First-principles data

Al3 Ga3 S6 Se2 Te1 [Cm, No. 8]; r2SCAN+rVV10 (remark: doubtful); m_e* 0.28 m0
Ta2WMo5 [I4/mmm]; hybrid DFT (HSE06) (remark: without LO-TO splitting); highest Γ-point phonon frequency 273 1/cm
ordered Ba₀.₅Sr₀.₅PbSe₂ [P2/m, No. 10]; hybrid DFT (HSE06); volume 31.6 Å^3/atom
Li1 O3 Ru1 [P2₁/c, No. 14]; DFT (r2SCAN) (remark: doubtful); net magnetic moment μ 0.20 μ_B/atom
O4 Pb1 Pt1 [P2/m, No. 10]; hybrid DFT (HSE06) (remark: doubtful: it includes the strain energy of another functional's geometry); E_form -0.62 eV atom⁻¹
InGaAlSb3 [Cm], -1.5% uniaxial strain along [001]; r2SCAN+D3(BJ)-ATM; theoretical E_g (direct) 0.732 eV
Ni2 Te6 V1 [C2/m, No. 12], under an applied pressure of 3 GPa; r2SCAN+D3(BJ); mean density of states in a window of roughly ±0.2 eV centred on E_F 0.376 states/eV per atom; near-E_F spin polarization 24.46 %; largest on-site spin moment 1.935 Bohr magnetons
Al1 Li1 Pd1 Zr1 [P-43m, No. 215]; rMS-RPBEl; mean density of states in a window of roughly ±0.4 eV centred on E_F 0.293 states/eV per atom; relative energy vs. F-43m ordering 139.2 meV atom⁻¹